[r2SCAN with hybrid band edges] amorphous Al0.5Ge0.5O1.27N0.32 on GaN (remark: a learned potential made the glass; this method failed a lab check: barrier for electrons): conduction band discontinuity (barrier for electrons) = 1.236 eV